When an F atom (bonded to C; one of 2 alike) of intact adsorbed CHF3 on fluorinated monoclinic HfO2(-111), with 18.3 F per nm² (coverage 0.76 per nm²) is calculated with r²SCAN on r²SCAN+rVV10 geometries (remark: the surface is metastable, as it has a lower form), the ground-state partial charge on F from Bader analysis is -0.66 e, the final-state Bader charge of F, including the core-hole charge is 0.09 e and the number of electrons gained by the adsorbate on core-hole formation from Bader analysis, which overestimates the charge transfer is 0.05.